Computed values

With transition-state theory on optB88-vdW//r2SCAN+rVV10, we obtain for the reaction HfI4 → HfI3* + I* on a-HfO2 slab with 6.7 surface OH per nm² (1.19 nm² cell, gas at 10 Pa) (remark: r2SCAN+rVV10 missed its lab check on sticking probabilities; one patch of a glass that a learned potential made) a decadic logarithm of the rate coefficient in s⁻¹ for reaction out of the adsorbed state at 250 °C of 5.7.
With transition-state theory on optB88-vdW//r2SCAN+rVV10, we obtain for the reaction [C5H7O2]* + Hf(NEtMe)4 → NEtMe* + [C5H7O2]Hf(NEtMe)3 (Hf(NEtMe)4 = tetrakis(ethylmethylamido)hafnium) at a full inhibitor layer of acetylacetone (enol) (bound by Hacac + NH2* → C5H7O2* + NH3; 3.4 per nm²), less one molecule per cell, on amorphous Si3N4 with 4.3 NH2 and 4.3 NH per nm² (1.16 nm² cell, gas at 10 Pa) (remark: not checked against measurements; crowded by its periodic images; from a constrained structure, not a true saddle; its edge-sharing tetrahedra may be unusually reactive; one patch of a glass that a learned potential made; the slab has a lower form; with estimated vibrations) a decadic logarithm of the rate coefficient in s⁻¹ for reaction out of the adsorbed state at 250 °C of -25.6.
Calculations on the reaction O-H* + Ru(tmm)(CO)3 → O-Ru(CO)3(tmm·H)* (Ru(tmm)(CO)3 = tricarbonyl(trimethylenemethane)ruthenium) at a full inhibitor layer of butylphosphonic acid (bound by BuPO3H2 + OH* → PC4H10O3* + H2O; 3.4 per nm²), less one molecule per cell, on amorphous SiO2 with 4.1 OH per nm² (1.45 nm² cell, gas at 10 Pa) with transition-state theory on rev-vdW-DF2//r2SCAN+rVV10 (remark: not checked against measurements; one patch of a glass that a learned potential made; the slab has a lower form; with estimated vibrations) yield a decadic logarithm of the rate coefficient in s⁻¹ for reaction out of the adsorbed state at 250 °C of -4.4.
Calculations on the reaction Ru(PhEt)(Et-chd·H)* + H2 → RuH(PhEt)* + Et-chd·H2 on amorphous Al2O3 with 7.2 OH per nm², carrying the product of O-H* + Ru(PhEt)(Et-chd) → O-Ru(PhEt)(Et-chd·H)* (1.11 nm² cell, gas at 10 Pa) with transition-state theory on optB88-vdW//r2SCAN+rVV10 (remark: not checked against measurements; a higher saddle may lie on the way; a lower path may exist; its electronic state is in doubt; one patch of a glass that a learned potential made; the slab has a lower form; with estimated vibrations) yield a decadic logarithm of the rate coefficient in s⁻¹ for reaction out of the adsorbed state at 250 °C of -2.0.
Calculations on the reaction OctSH → C8H17S* + H* (by C-H scission; OctSH = 1-octanethiol) on pristine Ru(0001) (1.57 nm² cell, gas at 10 Pa) with transition-state theory on rev-vdW-DF2//r2SCAN+rVV10 (remark: this method missed its lab check on sticking probabilities; crowded by its periodic images; with estimated vibrations) yield a decadic logarithm of the rate coefficient in s⁻¹ for reaction out of the adsorbed state at 250 °C of 6.5.
With transition-state theory on rev-vdW-DF2//r2SCAN+rVV10, we obtain for the reaction Hf(NMe2)4 → Hf(NMe2)3* + NMe2* (Hf(NMe2)4 = tetrakis(dimethylamido)hafnium) at a full inhibitor layer of ethanol (bound by EtOH → C2H5O* + ½ H2; 6.7 per nm²), less one molecule per cell, on bare W(110) (1.48 nm² cell, gas at 10 Pa) (remark: not checked against measurements; from a constrained structure, not a true saddle; its electronic state is in doubt; the reference layer relaxed to a lower form; with estimated vibrations) a decadic logarithm of the rate coefficient in s⁻¹ for reaction out of the adsorbed state at 250 °C of -20.9.
With transition-state theory on optB88-vdW//r2SCAN+rVV10, we obtain for the reaction RuO4 → RuO3* + O* at a full inhibitor layer of benzotriazole (bound by benzotriazole → C6H4N3* + ½ H2; 5.0 per nm²) on bare TiN(100) (1.78 nm² cell, gas at 10 Pa) (remark: not checked against measurements; from a constrained structure, not a true saddle; the adsorbed precursor is ionized, so this holds only at about one per cell; the top may be a constrained point on the way into the layer; with estimated vibrations) a decadic logarithm of the rate coefficient in s⁻¹ for reaction out of the adsorbed state at 250 °C of -19.2.